Simulation summary

Y₂NiF₈ [C2/m], (110)-oriented surface, 5.5 Å thick layer by r2SCAN+rVV10 => electron affinity (EA) 2.10 eV
AgIn₂Te₃I [Cm], (010)-oriented surface, 6.7 Å thick layer by DFT-PBEsol => electron affinity (EA) 4.33 eV
HgZn₂Te₃ [Cc], (010)-oriented surface, 19.8 Å thick layer by DFT-PBEsol => electron affinity (EA) 4.12 eV
Mg₃HfTi₂N₆ [C2/m], (010)-oriented surface, 13.8 Å thick layer by DFT-PBEsol => electron affinity (EA) 3.79 eV
Cs2RuO2Cl4 [I4/mmm], (100) surface, 14.5 Å film by DFT-HSE06 => electron affinity (EA) 4.55 eV
AsSe₂ [C2/m], atomically thin sheet, 2-layer stack by HISS+SOC (remark: doubtful) => electron affinity (EA) 3.90 eV
HfWO₄ [I4₁md], (110)-oriented surface, 9.6 Å thick layer by r2SCAN+rVV10 => electron affinity (EA) 4.29 eV
KAuS₃ [C2/c], (001)-oriented surface, 3.4 Å thick layer by AM05 => electron affinity (EA) 2.35 eV